Simulation summary

## ZrNbSn4S6Se6 in P3m1
GGA-PBEsol results
remark: doubtful: it includes the strain energy of another functional's geometry
mixing energy relative to NbSn2S3Se3 and ZrSn2S3Se3 in the P3m1 structure: 2.878 meV/atom